Simulation summary

Formula; Case; Functional; Excess energy per unit surface area vs. the bulk and free H2 molecules [J/m²]
Si; (001) surface, H-passivated thin film, t = 20.5 Å; PBE; 0.474